Calculated properties

At the r2SCAN level, the (110) surface of ScAg8 (I4/mmm) (18.3 Å film) shows a surface energy of 0.94 J/m².
According to MACE-MPA-0 (machine-learned potential), Ir4MgCd2Si (Amm2) (remark: doubtful: it relaxed to a cell whose proportions differ from the given one's by over 8%) has a bulk modulus of 168 GPa.
At the r2SCAN+D3(BJ)-ATM level, KGaPH (P3m1) shows a formation energy of -0.51 eV per atom.
According to HSE06, the (001) Ti5VGa6 surface (Immm) (5.8 Å film) has a computed band gap of 0.00 eV.
At the optB88-vdW level, a nanosheet of Mo2Se3Te (C2/m) (2 layers) shows an electron affinity of 3.86 eV.
At the r2SCAN+rVV10 level, the (010) surface of BiIn3Se6 (P21/m) (4.1 Å film) shows a computed smallest direct gap of 1.924 eV.
At the r2SCAN level, a Hf substitutional on Nb (3-fold site) in Nb4GaC3 (P6_3/mmc) (4.17% Hf) shows a lattice constant a of 3.155 Å, a lattice constant c of 24.00 Å, a mean distance from the doped site to its 3 nearest neighbours of 2.224 Å and a change in volume per atom of 0.363 %.
At the r2SCAN level, the (100) KGdTe4 surface (P4/nbm) (6.7 Å film) shows an ionization potential of 5.18 eV.
According to r2SCAN, the (110) surface of Ti3Cu2Ga (P4/mmm) (7.9 Å film) has a work function of 3.99 eV.
At the PBEsol level, neutral Bi on the Ag site (site 5 of 7) in AuAg14Bi (Amm2) (32-atom cell, from the pure elements) shows a formation energy of 0.25 eV.
At the HSE06 level, a neutral Sn vacancy (7-fold site) in Zr2Ni3Sn2 (R3m) (28-atom cell, from the pure elements) (remark: doubtful: it includes the strain energy of another functional's geometry) shows a formation energy of 3.21 eV.
At the HSE12+SOC level, the (11-20) In4GaAs3Sb2 surface (R3m) (6.6 Å film) (remark: doubtful: it includes the strain energy of another functional's geometry) shows a surface energy of 0.48 J/m².